Compound & Case & Method & Remark & Result \\
\hline
amorphous C65B29N6 at 2.743 g/cm³ & - & r²SCAN+rVV10 & a learned potential made the glass & pressure in the simulation cell 7.8 GPa \\
amorphous ZrO$_{2}$ & substitutional osmium on the zirconium site, mean over sites & r²SCAN & the same calculation in HSE06 failed its lab check; a learned potential made the glass & (2+/1+) defect level above the top of the valence band 1.00 eV; (1+/0) defect level above the top of the valence band 1.96 eV; (0/1-) defect level above the top of the valence band 2.54 eV; (1-/2-) defect level above the top of the valence band 2.99 eV \\